When p-type carriers in HgAs2O6 (P-31m) is calculated with r2SCAN+SOC, the Seebeck coefficient (1e+18 cm⁻³ doping, 900 K) is 827 uV/K, the Seebeck coefficient (1e+19 cm⁻³ doping, 900 K) is 632 uV/K, the Seebeck coefficient (1e+20 cm⁻³ doping, 900 K) is 433 uV/K and the Seebeck coefficient (1e+21 cm⁻³ doping, 900 K) is 234 uV/K. We ran PBEsol+SOC on Ir4Ca3Ge4 (I-43m) and found that its unscreened plasma frequency is 2.0 eV, its v_F,rms is 0.20 ×10⁶ m/s, its electron–phonon coupling-weighted log-average phonon energy ħω_log is 12 meV, its ħω̄_2 is 17 meV, its λ⟨ω²⟩ is 190 meV² and its phonon energy at 50% of the integrated e-ph coupling strength λ is 14 meV.